Computed values

Formula & Space group & Functional & Remark & Result \\
\hline
PtSiS & Pca2$_{1}$ & r2SCAN meta-GGA & signs depend on the cell's orientation & electrons' part of the Pockels coefficient (r23) 0.01 pm/V; electrons' part of the Pockels coefficient (r33) 0.15 pm/V; electrons' part of the Pockels coefficient (r13) -0.04 pm/V; electrons' part of the Pockels coefficient (r42) 0.01 pm/V; electrons' part of the Pockels coefficient (r51) -0.04 pm/V \\
In$_{3}$AsP$_{2}$ & Cc & r2SCAN and r2SCAN+rVV10 & signs depend on the cell's orientation & electrons' part of the Pockels coefficient (r33) 4.40 pm/V; electrons' part of the Pockels coefficient (r21) 3.09 pm/V; electrons' part of the Pockels coefficient (r62) 3.09 pm/V; electrons' part of the Pockels coefficient (r11) -3.09 pm/V; electrons' part of the Pockels coefficient (r42) -2.20 pm/V; electrons' part of the Pockels coefficient (r23) -2.20 pm/V \\
ScGeSbO$_{6}$ & P4$_{2}$nm & r2SCAN meta-GGA & signs depend on the cell's orientation & electrons' part of the Pockels coefficient (r33) 0.13 pm/V; electrons' part of the Pockels coefficient (r13) -0.14 pm/V; electrons' part of the Pockels coefficient (r51) -0.13 pm/V \\
ordered ZnSn$_{0.5}$Si$_{0.5}$P$_{2}$ & I$\bar{4}$ & r2SCAN meta-GGA & signs depend on the cell's orientation & electrons' part of the Pockels coefficient (r41) 2.44 pm/V; electrons' part of the Pockels coefficient (r63) 2.46 pm/V; electrons' part of the Pockels coefficient (r51) 0.66 pm/V; electrons' part of the Pockels coefficient (r13) 0.66 pm/V \\
SrB5O7F3 & Cmc21 & r2SCAN meta-GGA & signs depend on the cell's orientation & electrons' part of the Pockels coefficient (r51) 0.73 pm/V; electrons' part of the Pockels coefficient (r13) 0.71 pm/V; electrons' part of the Pockels coefficient (r33) -0.60 pm/V; electrons' part of the Pockels coefficient (r42) -0.28 pm/V; electrons' part of the Pockels coefficient (r23) -0.31 pm/V \\
ZnTi(SO$_{4}$)$_{3}$ & R3c & r2SCAN meta-GGA & signs depend on the cell's orientation & electrons' part of the Pockels coefficient (r13) -1.59 pm/V; electrons' part of the Pockels coefficient (r33) 1.15 pm/V; electrons' part of the Pockels coefficient (r22) -1.24 pm/V; electrons' part of the Pockels coefficient (r51) -1.55 pm/V \\
MgCd$_{2}$Se$_{3}$ & Imm2 & r2SCAN and r2SCAN+rVV10 & signs depend on the cell's orientation & electrons' part of the Pockels coefficient (r51) 2.28 pm/V; electrons' part of the Pockels coefficient (r13) 2.25 pm/V; electrons' part of the Pockels coefficient (r42) -2.28 pm/V; electrons' part of the Pockels coefficient (r23) -2.27 pm/V; electrons' part of the Pockels coefficient (r33) 0.00 pm/V \\
ZnGaON & Pca2$_{1}$ & r2SCAN meta-GGA & signs depend on the cell's orientation & electrons' part of the Pockels coefficient (r33) 0.61 pm/V; electrons' part of the Pockels coefficient (r13) -0.18 pm/V; electrons' part of the Pockels coefficient (r23) -0.13 pm/V; electrons' part of the Pockels coefficient (r51) -0.17 pm/V; electrons' part of the Pockels coefficient (r42) -0.12 pm/V \\